With rev-vdW-DF2//r2SCAN+rVV10, we obtain for the etch reaction SnF4(s) + 2 Hdmae(g) → SnF2(dmae)2(g) + 2 HF(g) (dmae = 2-dimethylaminoethoxide) of bulk SnF$_{4}$ crystal (space group I4/mmm) (remark: only r2SCAN+rVV10 has a lab check's verdict) an overall ΔE per removed atom of 0.32 eV. Calculations on the decomposition Mo((CH$_{3}$)$_{3}$CN)2(N(CH$_{3}$)$_{2}$)2(a) → Mo((CH$_{3}$)$_{3}$CN)(N(CH$_{3}$)$_{2}$)2(a) + (CH$_{3}$)$_{3}$CN(a) on pre-covered Mo(110), 9.1 CO nm⁻² (A = 1.75 nm²) with harmonic transition-state theory on optB88-vdW//rev-vdW-DF2 (remark: the same calculation in rev-vdW-DF2 missed its lab check on clean surfaces' barriers; the barrier may be far too high, as the path may not begin at the reactant's lowest pose; the layer rearranges into a higher form than its reference, and a lower one may exist; only an estimate, as no saddle converged; may be too fast, as any rise to the separated fragments isn't counted) yield a log10 of the forward rate constant in s⁻¹ at 200 °C of -28.4, a log10 of the forward rate constant in s⁻¹ at 300 °C of -21.8, a log10 of the forward rate constant in s⁻¹ at 400 °C of -17.2 and a log10(reaction probability per collision from the gas) at 300 °C, site blocking by the layer ignored of -31.6. With optB86b-vdW on r2SCAN geometries, we obtain for vacancy-mediated migration of Sb in hexagonal NbB$_{2}$ (space group P6/mmm, No. 191) (on the Nb sublattice, in a pair with one Nb vacancy) (remark: not checked against measurements) a binding energy of the solute–vacancy pair (positive values mean binding) of 0.44 eV. Calculations on the etch step (*Ge)GeF3 + H2O(g) → *GeH + GeF3(OH)(g) (H2O breaking the last Ge-Ge back bond; once the site has reacted with 2 HF) on Ge(111), with one H on each top Ge atom (1.25 nm² cell) with RPBE//r2SCAN+rVV10 (remark: r2SCAN+rVV10 missed its lab check on barriers) yield an E(TS) − E(adsorbed reactants) of 1.63 eV and a transition-state energy relative to the separated reactants of 1.61 eV. Calculations on the Ga-Cr pair (Ga$_\text{Si}$–Cr$_\text{i}$) in diamond cubic Si (most favourable atomic arrangement for each defect charge) with HSE06 hybrid DFT yield a lowest principal elastic dipole moment at charge +1 and E$_{F}$ = E$_{v}$ (positive sign: defect expands the lattice) of 4.4 eV, an intermediate principal value of the elastic dipole tensor (positive = expansive) for charge state +1, Fermi level at the VBM of 6.8 eV and a maximum eigenvalue of the elastic dipole tensor P$_{ij}$ for q = +1 and E$_{F}$ = E$_{VBM}$ (positive = expansive) of 9.7 eV. Calculations on C on Al's site next to Ge on Al's site in α-Al2O3 (space group R-3c) (charge +1, spin 1/2, about C3 symmetry, nucleus: Ge with 6 O at 1.85 to 1.93 Å, part of the defect, 3.6 Å from the atom with the most spin) with HSE06 hybrid DFT (remark: the isotropic part lacks core polarization) yield an isotropic hyperfine coupling A$_{iso}$ of the ⁷³Ge nucleus of -0.47 MHz and an anisotropic ⁷³Ge hyperfine coupling constant b (A∥ = a + 2b) of -0.04 MHz. Calculations on an H atom (neighbours Zn at 1.77 Å (which has 4 O), In at 2.02 Å (5 O), In at 2.14 Å (4 O); nearest O at 2.35 and 2.55 Å) at an O vacancy with one H 3.1 Å away (charge 0; as H on metal; the missing O was bonded to 3 In and 1 Zn; the metals nearest to the vacant site are In at 1.8 Å, In at 2.2 Å, In at 2.2 Å, In at 3.4 Å and In at 3.5 Å) in amorphous In-Zn oxide (In:Zn = 2:1) with r2SCAN meta-GGA (remark: a learned potential made the glass; the structure isn't a minimum in HSE06; this form is never the stable one in HSE06) yield a s-orbital spin population in the atom's PAW sphere of 0.032 electrons. With harmonic transition-state theory on optB88-vdW//rev-vdW-DF2, we obtain for the surface reaction SiBr$_{2}$N(CH$_{3}$)$_{2}$_ads → N(CH$_{3}$)$_{2}$_ads + SiBr$_{2}$_ads on Mo$_{5}$Si$_{3}$(110), Si termination (remark: the same calculation in rev-vdW-DF2 missed its lab check on barriers) a log10 of the forward rate constant in s⁻¹ at 200 °C of 8.1, a log10 of the forward rate constant in s⁻¹ at 300 °C of 9.1, a log10 of the forward rate constant in s⁻¹ at 400 °C of 9.8 and a log10 of the backward rate constant in site⁻¹ s⁻¹ at 300 °C and unit coverages of 3.0. With HSE06 on r2SCAN geometries, we obtain for an In atom (bonded to 6 O; 3.73 Å from the defect) at interstitial H (charge -1; as H on metal; nearest metals Zn at 1.9 Å, In at 1.9 Å, Zn at 2.1 Å, Zn at 2.2 Å and In at 3.4 Å) in amorphous In-Ga-Zn oxide (In:Ga:Zn = 2:1:3) (remark: such values missed their lab check, which had only other elements; a learned potential made the glass; usually not the lowest form at this charge; includes a lasting rearrangement of the glass) a C_Q(¹¹⁵In) of 226 MHz. With HSE06 hybrid DFT, we obtain for P on the N site (PN) in monoclinic Al$_{7}$BN$_{8}$ (space group Cm, No. 8) (ordered alloy, lattice site 2a, coordination shell B ×1, Al ×3 at avg. 1.83 Å) (remark: this charge state isn't settled) a nearest-neighbor P-N distance (charge state +6) of 1.72 angstrom, a phosphorus displacement from the lattice site in the +6 charge state of 1.78 angstrom, a nearest-neighbor P-N distance (charge state +4) of 1.76 angstrom, a phosphorus displacement from the lattice site in the +4 charge state of 1.35 angstrom, a nearest-neighbor P-N distance (charge state +2) of 1.85 angstrom and a phosphorus displacement from the lattice site in the +2 charge state of 0.28 angstrom. With PW6B95-D3(BJ)//ωB97X-D3(BJ), we obtain for the gas-phase reaction Hf(CH3)2Cp2 + Si(CH3)(OSiH3)3 → Hf(CH3)3Cp + Si(OSiH3)3(cyclo[CHCHCHCHCH]) (second reactant: a molecular model of a methyl; surface modeled: a low-k organosilicate) (remark: not checked against measurements) an enthalpy change of the reaction at 298 K of 192.6 kJ mol⁻¹. Calculations on perovskite (CaTiO$_{3}$)_8 containing 1 substitutional Zn at Ca positions (unstressed, Pm symmetry, axes ordered a ≤ b ≤ c (pseudocubic)) with DFT (PBEsol) (remark: the same calculation in r2SCAN+rVV10 missed its lab check; the perovskite cell's tilts and polarity may come from its cation order; the cell is polar, so this may be a frozen ferroelectric's response) yield a soft phonon frequency for polarization along a of 111 cm-1, a soft-mode frequency ω$_{s}$ in the b direction of 102 cm-1, a polar soft-mode frequency ω$_{SM}$ along c of 146 cm-1, a soft-mode fraction of the ionic dielectric constant along a of 0.42, a fraction of the b-axis ionic permittivity due to the soft mode of 0.13 and a fraction of the c-axis ionic permittivity due to the soft mode of 0.14. Calculations on the gas-phase conversion of HfI$_{4}$ to Hf(CH$_{3}$CH$_{2}$O)I$_{3}$ via protonolysis by CH$_{3}$CH$_{2}$OH with release of HI with ωB97X-D3(BJ) yield a d(Hf–O) of the new bond in the first product of 1.86 angstrom, a MBO(Hf–O) for the new bond in the first product of 1.22, a first product's Hirshfeld charge on hafnium of 0.52 e, a length of the newly formed H–I bond in the second product of 1.61 angstrom and a second-product Mayer bond order for the newly created H–I bond of 0.99. With DFT (PBEsol), we obtain for CuInP$_{2}$Se$_{6}$ (monolayer, CuInP$_{2}$S$_{6}$-type) (at +2% biaxial strain, in a form with the mobile ion in the middle plane, moved towards the phosphorus, on the polar form's lattice) (remark: not checked against measurements) an energy difference from the polar phase of 104.52 meV per 10-atom cell. With r2SCAN meta-GGA, we obtain for a Ga atom (bonded to 5 O; 3.64 Å from the defect) at an O vacancy holding one H (charge +1; as H on metal; the missing O was bonded to 1 In and 2 Ga; nearest metals Ga at 1.9 Å, In at 2.1 Å, Ga at 2.4 Å, Zn at 2.8 Å and In at 3.6 Å) in amorphous 1:2:1 indium-gallium-zinc oxide (remark: not checked against measurements; a learned potential made the glass; without the cell's charged background, about 0.2 eV higher per unit of positive charge; with the core hole its sign may differ) an initial-state Ga 1s binding energy relative to the average for gallium in the defect-free film of -0.23 eV and an initial-state gallium 1s core-electron binding energy minus that of the same atom without the defect of 0.09 eV. Calculations on CH$_{2}$CH$_{2}$I adsorbed on the Ru(0001) surface precovered with 2.9 × 10^14 PF$_{3}$/cm² (A = 1.02 nm²) with RPBE//rev-vdW-DF2 (remark: the same calculation in rev-vdW-DF2 missed its lab check on clean surfaces; an adsorbed state may be short-lived) yield a formation energy w.r.t. CH$_{4}$(g) + HI(g) + H$_{2}$(g) of 2.12 eV. With r2SCAN+rVV10, we obtain for RuCp2 adsorbed on fluorinated anatase TiO2(001), with 4.7 terminal F per nm² (molecularly adsorbed at 0.78 per nm²) (remark: the real surface's reconstruction is left out) a shortest bond from adsorbate C to surface Ti of 2.53 angstrom, a largest Δr(C–C) upon adsorption of 0.032 angstrom and a largest change in Ru-C bond length on adsorption of -0.028 angstrom. With r2SCAN with a full core hole, we obtain for an O atom (neighbours Ga at 1.87 Å (which has 4 O), In at 2.08 Å (5 O), In at 2.11 Å (5 O)) in amorphous In-Ga-O with In:Ga = 1:2 (defect-free, melt-quenched sample 8, broadened by 1 eV, energy scale aligned to the experimental peak of ZnO) (remark: not checked against measurements; a learned potential made the glass) an O K-edge absorption intensity at the top of peak 1 of 4 (as a cross section) of 0.91 Mb, an absolute height of the 2nd of 4 peaks in the oxygen K-edge absorption spectrum of 1.05 Mb, an oxygen K-edge X-ray absorption cross section at peak 3 of 4 of 0.82 Mb and a cross section at the 4th of 4 maxima in the O K-edge XANES of 0.35 Mb. With PBEsol on r2SCAN+rVV10 geometries, we obtain for a shorted capacitor of monoclinic (P21/c) ZrO2 (001) between RuAl(110) electrodes (8 cation planes thick, clamped to the polar phase's lattice, twofold axis a along the polar phase's long axis, CsCl-type RuAl strained to fit the film, abrupt single-domain model) (remark: the same calculation in HSE06 missed its lab check) a two-interface average electron barrier Φ$_{e}$ of 0.89 eV and a hole barrier height averaged over both interfaces of 2.75 eV. With transition-state theory on r2SCAN+rVV10, we obtain for the reaction O-SiH2(NEt2)* + O3 → O-SiH(NEt2)(OOOH)* (oxidant's insertion; following O-H* + SiH2(NEt2)2 → O-SiH2(NEt2)* + HNEt2; the grafted Si is bonded to one O of the surface) on SiO$_{2}$(101) surface (α-cristobalite) bearing 4.9 OH/nm² as single silanols (surface supercell of 1.63 nm²) (remark: not checked against measurements; a lower path may exist; one determinant describes ozone poorly) a lg(r/s⁻¹) per free surface site, gas → TS, 1 Torr, 100 °C of 3.6, a lg(r/s⁻¹) per free surface site, gas → TS, 1 Torr, 200 °C of 3.3, a lg(r/s⁻¹) per free surface site, gas → TS, 1 Torr, 300 °C of 3.1, a lg(r/s⁻¹) per free surface site, gas → TS, 1 Torr, 400 °C of 3.0, a base-10 logarithm of the rate constant (s⁻¹) at 100 °C, with the adsorbed state as the initial state of 8.4 and a base-10 logarithm of the rate constant (s⁻¹) at 200 °C, with the adsorbed state as the initial state of 9.4. With HISS, we obtain for an N vacancy near the interface of Si3N4 on the polar faces of GaN (3.7 Å into the amorphous Si3N4 from interface 1, the Ga face, (0001), of GaN against Si3N4, at a site bonded to 3 Si) (remark: one site in one model; shallow levels aren't counted; a nearby site is lower; a lower state of another sort isn't counted; the defect moves or rebonds away from this site; includes a wider rearrangement of the stack; probably a metastable form) a charge state with minimum formation energy at the GaN VBM of 3 e. With HSE06 hybrid DFT, we obtain for a Pt interstitial (Pt$_\text{i}$) in orthorhombic MgZnO$_{2}$ (space group Pmc2$_{1}$, No. 26) (ordered alloy) (remark: a lower state may be missing; spin-orbit coupling matters here, and is left out; less sure for a partly filled d or f shell; the host's gap may be too narrow; this method missed its lab check) a trap level E$_{t}$ − E$_{v}$ (+2/+1) of 1.57 eV, a trap depth E$_{c}$ − E$_{t}$ (+2/+1) of 2.30 eV, a trap level E$_{t}$ − E$_{v}$ (+1/0) of 1.98 eV and a trap depth E$_{c}$ − E$_{t}$ (+1/0) of 1.89 eV. Calculations on the gas-phase dissociative electron attachment e⁻ + Y(OEt)3 → Y(OEt)2⁻ + OEt with ωB97M-V//ωB97X-D3(BJ) (remark: not checked against measurements; a structure keeps a stray imaginary mode) yield a thermodynamic threshold (T = 0 K) of 3.92 eV. Calculations on V_O near the amorphous-Al$_{2}$O$_{3}$/SnO(001) interface (6.0 Å into the amorphous Al2O3 from interface 1, total charge 0, reaction: the O vacancy + H2 → 2 H on its cations) with HISS (remark: one path at one site in one model; not checked against measurements) yield an IS energy referenced to the separated reactants, neutral site and gas-phase H$_{2}$ of 0.32 eV, a transition-state energy relative to the isolated neutral site and gas-phase H$_{2}$ of 0.79 eV and an energy of the final state with respect to the neutral site plus free H$_{2}$ of -1.40 eV. Calculations on dissociation of adsorbed Rh(hfac)(CO)$_{2}$ into adsorbed Rh(hfac)(CO) and adsorbed CO on Rh(211) carrying 5.6 preadsorbed Al atoms per nm² (1.78 nm² cell, hfac: hexafluoroacetylacetonate) with RPBE//rev-vdW-DF2 (remark: it may split as it lands) yield an E$_{a}$ from the adsorbed reactant of 0.27 eV. Calculations on CO adsorbed on Ir(100) with r2SCAN+rVV10//rev-vdW-DF2 (remark: the same calculation in rev-vdW-DF2 missed its lab check on binding energies) yield an adsorption Gibbs free energy ΔG$_{ads}$(T, p) at T = 200 °C and p = 10 Pa, harmonic approximation of -1.33 eV, an adsorption Gibbs free energy ΔG$_{ads}$(T, p) at T = 300 °C and p = 10 Pa, harmonic approximation of -1.11 eV and an adsorption Gibbs free energy ΔG$_{ads}$(T, p) at T = 400 °C and p = 10 Pa, harmonic approximation of -0.88 eV. Calculations on the sublimation Ga2(C5H10N)2(Me)4(s) → Ga2(C5H10N)2(Me)4(g) (C5H10N has SMILES [NH-]C1CCCC1) (molecular crystal, space group P21, hypothetical packing copied from the Al analogue) with PBE0-D4//rev-vdW-DF2 (remark: the same calculation in rev-vdW-DF2 missed its lab check on differences between like compounds) yield a sublimation energy at 0 K without ZPE of 114.0 kJ mol⁻¹, a ΔH$_{sub}$(298 K) of 110.1 kJ mol⁻¹ and a static sublimation energy (D4 dispersion term only) of 128.9 kJ mol⁻¹. Calculations on the reaction O-H* + O-AlCl2* → (O)2AlCl* + HCl (later ligand exchange; following O-H* + AlCl3 → O-AlCl2* + HCl; the grafted Al is bonded to one O and one OH of the surface) on hydroxyl-covered (0001) face of hexagonal La$_{2}$O$_{3}$ with an areal density of 10.0 OH nm⁻² (surface supercell of 1.20 nm²) with r2SCAN+rVV10 (remark: the initial surface has a lower form) yield a ZPE correction to the reaction energy, with separated products as the final state of -0.14 eV. With PBEsol on r2SCAN geometries, we obtain for germanium interstitial in amorphous Ru$_{72}$B$_{28}$ (optimized from starting points in the largest free-volume pockets, avg. over sites) (remark: not checked against measurements; a learned potential made the glass) an E$_{sol}$ (ref. bulk Ge) of 0.22 eV. Calculations on t-phase ZrO$_{2}$ (space group P42/nmc) with 6.25 cation% Zn and 6.25 cation% W (zero stress, one Zr$_{28}$Zn$_{2}$W$_{2}$O$_{64}$ special quasirandom structure (SQS)) with DFT (PBEsol) (remark: not checked against measurements) yield a shortest pseudocubic lattice parameter of 5.060 angstrom, a middle pseudocubic lattice parameter of 5.064 angstrom and a max(a$_{pc}$, b$_{pc}$, c$_{pc}$) of 5.221 angstrom. Calculations on an In atom (bonded to 5 O and 1 H; to 6 O without the defect; 2.38 Å from the defect) at an O vacancy holding two H (charge +2; as one H on metal and a hydroxyl; the missing O was bonded to 2 In and 2 Zn; nearest metals Zn at 1.8 Å, In at 2.4 Å, In at 2.4 Å, Zn at 2.8 Å and Zn at 3.6 Å) in amorphous In-Zn-O with In:Zn = 1:5 with r2SCAN meta-GGA (remark: not checked against measurements; a learned potential made the glass; without the cell's charged background, about 0.2 eV higher per unit of positive charge; with the core hole its sign may differ) yield an initial-state In 1s binding energy relative to the average for indium in the defect-free film of 0.87 eV and an initial-state indium 1s core-electron binding energy minus that of the same atom without the defect of 0.64 eV. Calculations on a threefold-coordinated Si atom with one dangling bond and three Si neighbours, near the interface between SiO$_{2}$ and Si(001) (0.7 Å into the Si from interface 2, total charge -1, reaction: Si-H + H in a bond of the channel → bare Si + H2) with HSE06 hybrid DFT (remark: one path at one site in one model; the bonds that change differ from those named; this method missed its lab check) yield an energy of the initial state relative to the neutral dangling bond alone, H2 in the gas and an electron at the conduction edge of Si of -0.10 eV, an energy of the transition state relative to the neutral dangling bond alone, H2 in the gas and an electron at the conduction edge of Si of 0.74 eV and an energy of the final state relative to the neutral dangling bond alone, H2 in the gas and an electron at the conduction edge of Si of -0.25 eV.